1. ScGaN2 (space group Pna21): PET-OMAD-S (machine-learned potential) average volume per atom 12.6 Å³ per atom
2. Sb2O4Se (space group C2/m), at 6 GPa: DFT-LDA average volume per atom 20.0 Å³ per atom
3. Ti5MoN6 (space group C2/m), -3.6% uniaxial strain along [001]: GFN1-xTB (tight binding) average volume per atom 9.0 Å³ per atom
4. In4Ga2P3As3 (space group Cm): PET-OMAD-S (machine-learned potential) average volume per atom 24.9 Å³ per atom
5. ScGa2AlN4 (space group Pm): DFT (PBE) average volume per atom 12.2 Å³ per atom
6. ScAl2N3 (space group P3m1), +2% biaxial strain in the (0001) plane: PET-OMat-S (machine-learned potential) average volume per atom 12.3 Å³ per atom
7. Sn2GePb5 (space group P3m1), +1.5% uniaxial strain along [0001]: DFT (PBEsol) average volume per atom 37.2 Å³ per atom
8. Rb2CsScF6 (space group I4/m), -1.2% biaxial strain in the (110) plane: DFT (PBEsol) average volume per atom 20.0 Å³ per atom